According to optB88-vdW//rev-vdW-DF2, CH2NCH on N-terminated ε-TaN(10-11) (remark: the same calculation in rev-vdW-DF2 missed its lab check) has a formation energy E_f with respect to gaseous CH4, NH3 and H2 of 0.48 eV.

According to r²SCAN+rVV10, a freestanding (01-12)-oriented α-Al2O3 (corundum structure, R-3c) film 8 cation layers thick (indexed on a 4.8 × 4.8 × 13.0 Å cell, with 3 H2O taken up on each face per 24 Å² cell) (remark: the same calculation in HSE06 missed its lab check; some molecules are loosely bound and turn easily; sensitive to the arrangement of H; the k-mesh can miss a band edge) has a bulk-referenced ionization potential (average of the two surfaces) of 6.29 eV.

At the RPA@PBEsol//r²SCAN+rVV10 level, AlMe2Cl adsorbed on β-Si3N4(0001) with 6.0 NH2 and 6.0 NH per nm² (coverage 0.67 per nm², intact) (remark: not checked against measurements; counts from the monomer, though the vapour can be largely dimers) shows an adsorption energy E_ads (negative = exothermic) of -1.57 eV.

According to rev-vdW-DF2, the reaction MoOCl4* → MoOCl3* + Cl* on Mo(110) precovered with 10.7 Si per nm² (1.12 nm² cell) (remark: this method missed its lab check on clean surfaces' barriers) has an energy of the activated complex relative to the reactant in the gas phase of -2.29 eV.